When Cu<sub>2</sub>Se<sub>2</sub>TeTi (space group Imm2) ((001) in-plane biaxial strain of -3%) is calculated with mBJ, the electron effective mass is 1.06 electron masses. When AsB<sub>2</sub>Sb (space group Cm) (+1% [100] uniaxial strain) is calculated with r2SCAN-L, the electron effective mass is 0.30 electron masses. We ran PBEsol on CsLi<sub>2</sub>O<sub>4</sub>RbSn (space group P-1) and found that its electron effective mass is 0.43 electron masses. When SSe<sub>2</sub>TeZn<sub>4</sub> (space group Pmm2) is calculated with PBEsol, the electron effective mass is 0.10 electron masses. When FeSbSe (space group P2<sub>1</sub>/c) ((001) in-plane biaxial strain of -1.2%) is calculated with r2SCAN (remark: doubtful), the electron effective mass is 4.22 electron masses. We ran GLLB-SC on Pb<sub>2</sub>STe (space group I-42d) (remark: doubtful) and found that its electron effective mass is 0.50 electron masses. When Cd<sub>2</sub>HgMgSe<sub>4</sub> (space group P3m1) is calculated with TM, the electron effective mass is 0.08 electron masses. When CsKInBi (space group R3m) (at 1.5 GPa) is calculated with LAK, the electron effective mass is 0.48 electron masses.